DFT results

HSE predicts that a Si atom (bonded to 3 Si at 2.36 to 2.41 Å; 2.1 Å from the defect's centre; 3.2 Å into the Si from the interface) at a Si vacancy (charge -2; 4.8 Å into the Si from the interface) in a stack of SiO2 on Si(110) (remark: one small model of the interface) has a ground-state intrinsic atomic orbital charge q_IAO of Si of -0.17 e.